Simulation summary

Calculations on the etch step (*O)SiF3 + HF(g) + NH3(g) → *OH + NH3(g) + SiF4(g) (HF breaking the last Si-O back bond, with NH3 as the proton's relay; once the site has reacted with 1 HF) on amorphous SiO2 with 4.1 × 10¹⁴ F atoms/cm² (scission of the 1.61 Å bond at the Si with starting bonds Si-F 1.56, 1.57, 1.57 Å and Si-O 1.61 Å, in-plane cell area 1.45 nm²) with r2SCAN+rVV10 (remark: one edge is a state of the slab's back; one patch of a glass that a learned potential made; one site of one small amorphous model; the surface is metastable, as it has a lower form) yield a highest occupied level of the slab (before the step, relative to vacuum) of -8.87 eV, a lowest unoccupied level of the slab (before the step, relative to vacuum) of -2.41 eV, a highest occupied level of the slab (after the step, with any gaseous product gone, relative to vacuum) of -8.33 eV and a lowest unoccupied level of the slab (after the step, with any gaseous product gone, relative to vacuum) of -1.90 eV.